Calculated properties

GaLiSi2As4 (I-4) | r²SCANh | electronic permittivity 9.79 | lowest optical vibration at Γ 91 cm⁻¹ | highest vibration at Γ, with the longitudinal shift 465 cm⁻¹
Ga2Ni5Te2 (P-3m1), (0001) slab | r2SCAN meta-GGA | surface energy 0.10 J/m²
In3GdO6 (Ia-3) | r2SCAN meta-GGA | density 7.19 g/cm³ | energy above competing phases 58 meV/atom | cohesive energy 5.09 eV/atom
AlK6As2 (Ibam), wavelength: 555, thickness: 200 | r2SCAN meta-GGA | yellowness b* 15 | chroma C* 15 | share of sunlight that a flat surface absorbs 72 % | transmittance of daylight through a film 200 nm thick 2 % | width of the hyperbolic range of photon energy 0.41 eV | contrast of the reflectance between polarisations at 555 nm 16 points
bismuth scandium oxide (BiScO3) (Pnma) | r2SCAN meta-GGA | bulk modulus 160 GPa
WLaB4 (Pbam), temperature: 300 | Boltzmann equation in the hybrid HSE06 | mean lattice thermal conductivity in HSE06 at 300 K 36.5 W/(m K) | lattice thermal conductivity in its worst direction at 300 K by the Boltzmann equation in HSE06 25.25 W/(m K) | ratio of the best direction's lattice thermal conductivity to the worst's at 300 K by the Boltzmann equation in HSE06 2.15 | mean width of the phonons, as a share of their frequency, at 300 K by the Boltzmann equation in HSE06 0.41 % | share of the lattice thermal conductivity that is tunnelling between modes at 300 K by the Boltzmann equation in HSE06 0.51 %
TiV2O6 (P42/m) | r²SCAN+U | computed least direct gap 0.86 eV
ordered PbZr0.5Ti0.5O3 (P4mm) | r2SCAN meta-GGA | density-of-states mass of the electrons 3.19 mₑ | density-of-states mass of the holes 1.04 mₑ | electrons' least distance to the next band, among the states near their edge 0.11 eV | electron mass in the lightest direction 0.75 mₑ | distance from the electrons' edge to the other spin's 0.00 eV | electrons' distance to the next band at their edge 0.11 eV